At the DFT-LDA level, the point defect Cr_Co in CoPt3 in Pm-3m (sublattice concentration 1/8) (remark: doubtful: it includes the strain energy of another functional's geometry) shows a substitution energy of -0.26 eV.
At the vdW-DF2 level, the point defect Ag_Ti in Hf2Nb2TiC5 in R3m (sublattice concentration 1/4) (remark: doubtful: it includes the strain energy of another functional's geometry) shows a substitution energy of 7.03 eV.
At the PET-MAD-S 1.6 (machine-learned potential) level, the point defect Se_Sb (site 2 of 3) in In4Ga3Sb7 in R3 (sublattice concentration 1/14) shows a substitution energy of -0.32 eV.
According to r2SCAN+SOC, the point defect Cd_Ag in Pd5Au2Ag in Pbam (sublattice concentration 1/4) (remark: doubtful: it includes the strain energy of another functional's geometry) has a substitution energy of -1.02 eV.
According to rVV10, the point defect Br_S (site 2 of 3) in Zr2S3Te in C2/m (sublattice concentration 1/18) has a substitution energy of 0.09 eV.
According to SCAN+rVV10, the point defect Si_Ga (next to 4 Sb) in In2Ga2PSb3 in Amm2 (sublattice concentration 1/8) (remark: doubtful: it includes the strain energy of another functional's geometry) has a substitution energy of 0.95 eV.
At the DFT (PBEsol) level, the point defect Cu_Pt (site 2 of 2) in MgScPt4Si2 in Amm2 (sublattice concentration 1/12) shows a substitution energy of 1.11 eV.
At the PET-OMat-S+D3(BJ) (machine-learned potential) level, the point defect In_Ga in Ag2Ga2SSe3 in C2 (sublattice concentration 1/8) shows a substitution energy of 0.25 eV.
According to rev-vdW-DF2, the point defect Lu_Nb in beta-niobium subcarbide (sublattice concentration 1/18) (remark: doubtful: it includes the strain energy of another functional's geometry) has a substitution energy of 0.97 eV.
At the DFT (PBEsol) level, the point defect Se_S in Zr2S in P-3m1 (sublattice concentration 1/9) shows a substitution energy of 1.17 eV.
At the DFT (PBEsol) level, the point defect Cu_Mn (8-fold site) in Mn3Al4 in I4/mmm (sublattice concentration 1/15) shows a substitution energy of 0.77 eV.
According to DFT-LDA, the point defect Ta_Al (13-fold site) in Fe3Al2Si3 in P-1 (sublattice concentration 1/8) (remark: doubtful: it includes the strain energy of another functional's geometry) has a substitution energy of 1.64 eV.
According to HSE06 hybrid DFT, the point defect Sn_Ge in La5Rh2Ge in Fmmm (sublattice concentration 1/4) (remark: doubtful: it includes the strain energy of another functional's geometry) has a substitution energy of -0.12 eV.
According to SevenNet-l3i5 (machine-learned potential), the point defect Al_Zn (site 2 of 2) in PtCu3Zn4 in Pmma (sublattice concentration 1/16) has a substitution energy of -0.59 eV.
At the rMS-RPBEl level, the point defect Na_Pb (site 4 of 4) in Pb7STe6 in P-1 (sublattice concentration 1/14) (remark: doubtful: it includes the strain energy of another functional's geometry) shows a substitution energy of -0.61 eV.
At the DFT (PBEsol) level, In substituting for Cr in L12 CrPt3 in Pm-3m (1 in 8) shows a substitution energy of -0.31 eV.
According to MACE-MPA-0 (machine-learned potential), the point defect P_N (5-fold site) in K2BC3N3 in Fdd2 (sublattice concentration 1/12) (remark: doubtful: it relaxed to a cell whose proportions differ from the given one's by over 8%) has a substitution energy of 1.71 eV.
At the MACE-MPA-0 (machine-learned potential) level, the point defect Cl_Se in kesterite-type CZTSe (sublattice concentration 1/20) shows a substitution energy of -0.13 eV.
At the r2SCAN meta-GGA level, the point defect Ge_As in Sr2SbSnAs in P-1 (sublattice concentration 1/6) shows a substitution energy of 2.06 eV.
According to SevenNet-0 (machine-learned potential), the point defect S_P in Zr5Pb3P in P6_3/mcm (sublattice concentration 1/4) has a substitution energy of -0.16 eV.
According to r2SCAN meta-GGA, the point defect Ge_Al in NbAuAl in P-6m2 (sublattice concentration 1/12) has a substitution energy of 0.54 eV.
According to r2SCAN meta-GGA, the point defect C_Si in nickel monosilicide in Pmmn (sublattice concentration 1/16) has a substitution energy of 3.56 eV.
According to r2SCAN meta-GGA, the point defect As_N in GaAlNSb in Cc (sublattice concentration 1/8) has a substitution energy of 0.50 eV.
At the DFT (PBEsol) level, Ge substituting for Si in Cu2HgSiSe4 in Pmn21 (1 in 4) shows a substitution energy of 0.41 eV.